{"formula": "As3F4O4Sb", "sg": "P1, #1", "xc": "rev-vdW-DF2", "remark": "doubtful: it includes the strain energy of another functional's geometry", "formation energy [eV per atom]": -1.74}
{"formula": "CaMgS2 (calcium magnesium sulfide)", "sg": "Cmcm, #63", "xc": "r²SCAN", "formation energy [eV per atom]": -1.97}
{"formula": "scandium oxysulfide", "sg": "P-3m1, #164", "xc": "MACE-MPA-0 (machine-learned potential)", "formation energy [eV per atom]": -3.15, "experiment": "Sc2O2S (hexagonal, P63/mmc): formation enthalpy = -1828 kJ/mol, or -3.789 eV/atom (298 K)"}
{"formula": "AuCu2Hf3In3Pd3", "sg": "Imm2, #44", "xc": "vdW-DF2", "formation energy [eV per atom]": -0.34}
{"formula": "GeNbSiTi", "sg": "Pmm2, #25", "xc": "AM05", "remark": "doubtful", "formation energy [eV per atom]": -0.46}
{"formula": "Hg7S2Se2Te3", "sg": "C2/m, #12", "xc": "optB88-vdW", "remark": "doubtful: it includes the strain energy of another functional's geometry", "formation energy [eV per atom]": -0.03}
{"formula": "Cu2Se3Si", "sg": "Imm2, #44", "xc": "PBEsol", "formation energy [eV per atom]": -0.27}
{"formula": "cesium nitrite", "sg": "Amm2, #38", "xc": "LAK", "formation energy [eV per atom]": -1.03, "experiment": "CsNO2 (Pm-3m): formation enthalpy = -85 kcal/mol (298 K)"}